DFT results

| formula | symmetry | method | remark | formation energy from the elements [eV per atom] | measured |
|---|---|---|---|---|---|
| La2Fe3AuSi4 | P-4m2 | SevenNet-0 (machine-learned potential) | not the ground state | -0.6 | - |
| InB7P5As3 | Cm | vdW-DF-C09 | - | -0.1 | - |
| InS | P63mc | DFT-PBEsol | - | -0.3 | InS (Pnnm): formation enthalpy -138.1 kJ/mol (298.15 K) |
| monoclinic Na$_{4}$Li$_{3}$Mn$_{5}$O$_{12}$ | No. 12 | PBE+U | - | -2.0 | - |
| monoclinic HfSnO$_{4}$ | No. 14 | DFT-PBEsol | - | -2.7 | - |
| tetragonal ordered Ge$_{2.5}$Si$_{0.5}$N$_{4}$ | No. 82 | DFT (r2SCAN) | doubtful | -0.3 | - |
| monoclinic WMo$_{2}$HfTe$_{8}$ | No. 6 | PBE+D3(BJ) | - | -0.3 | - |
| NiTi | P21/m | PW91 | doubtful: it includes the strain energy of another functional's geometry | -0.4 | NiTi (CsCl type, Pm-3m): formation enthalpy -15.9 kcal/mol (298 K) |
| Ag4TiS4 | I-42m | MACE-MPA-0 (machine-learned potential) | - | -0.5 | - |
| hexagonal HfMo$_{2}$N$_{3}$ | No. 187 | PET-OMat-S (machine-learned potential) | - | -0.7 | - |
| rhombohedral BaTiF$_{6}$ | No. 148 | SCAN | doubtful: it relaxed to a cell whose proportions differ from the given one's by over 8% | -3.9 | - |
| Fe2Ni3 | I4/mmm | DFT (r2SCAN) | doubtful: it includes the strain energy of another functional's geometry | -0.1 | - |
| monoclinic Cd$_{2}$Mg$_{3}$Se$_{2}$Te$_{3}$ | No. 8 | SevenNet-l3i5 (machine-learned potential) | - | -0.8 | - |
| cubic NaLiV$_{4}$O$_{8}$ | No. 216 | AM05 | doubtful: it includes the strain energy of another functional's geometry | -2.4 | - |
| orthorhombic Nb$_{2}$IrCo$_{5}$ | No. 38 | DFT (r2SCAN) | doubtful: it includes the strain energy of another functional's geometry | -0.1 | - |
| ScZnInO4 | R3m | DFT (LDA) | - | -2.5 | - |